We ran DD-PBE0 on HSE06 geometries on the (C_N–Hf_Al) defect complex in w-AlN (charge -1, spin 1/2, about Cs symmetry) and found that its net spin magnetization summed over all Al sites is 0.40 electrons, its net spin magnetization summed over all C sites is 0.02 electrons, its net spin magnetization summed over all Hf sites is 0.28 electrons and its net spin magnetization summed over all N sites is 0.31 electrons.

When Si on Al's site next to a vacancy of O in θ-Al2O3 (space group C2/m) (charge 0, spin 1/2, on the Al site with 4 O at a mean 1.77 Å and the O site with 3 Al at a mean 1.79 Å, about C1 symmetry) is calculated with hybrid DFT (HSE06), the net spin magnetization summed over all Al sites is 0.54 electrons, the net spin magnetization summed over all O sites is 0.31 electrons and the net spin magnetization summed over all Si sites is 0.15 electrons.

We ran hybrid DFT (HSE06) on the (Al_Hf–Va_O) defect complex in orthorhombic HfO₂ (space group Pca2₁, orthorhombic) (charge +2, spin 1/2, on the O site with 4 Hf at a mean 2.18 Å, about C1 symmetry) (remark: the electron may be partly the host's own) and found that its net spin magnetization summed over all Al sites is -0.01 electrons, its net spin magnetization summed over all Hf sites is -0.02 electrons and its net spin magnetization summed over all O sites is 1.03 electrons.